clean W(110) vs. a-Si3N4, σ(NH2) = 4.3 nm⁻², σ(NH) = 4.3 nm⁻², initial uptake of Mo(CO)6 after the inhibitor 1,2,4-triazole (100 Pa; a layer with a one-molecule gap in each cell wherever it stays), partial pressure of the precursor: 10 Pa; transition-state theory on rev-vdW-DF2//r2SCAN+rVV10 (no better than guessing on published processes) (remark: this method missed its lab check on sticking probabilities; first steps on ideal surfaces, not a film's selectivity; one patch of a glass that a learned potential made; the slab has a lower form; this approach missed its lab check on selectivity; uptake on W(110) may be too high); decadic logarithm of the uptake rate ratio r(W(110))/r(Si3N4) at 150 °C 13.2; decadic logarithm of the uptake rate ratio r(W(110))/r(Si3N4) at 250 °C 11.5; decadic logarithm of the uptake rate ratio r(W(110))/r(Si3N4) at 350 °C 10.3